Computed values

## gaseous SiS⁻, doublet, anion of: silicon monosulfide
ωB97X-D3(BJ) results
Hirshfeld partial charge on silicon: -0.42 e
Hirshfeld partial charge on sulfur: -0.58 e
Hirshfeld Nα − Nβ for the Si atom: 0.81
Hirshfeld Nα − Nβ for the S atom: 0.20